First-principles data

Formula; Case; Method; Change in the cation's energy on relaxing from the neutral's geometry [eV]
gaseous InMe2(OPh); name: dimethyl(phenoxo)indium; ωB97M-V//ωB97X-D3(BJ); -0.52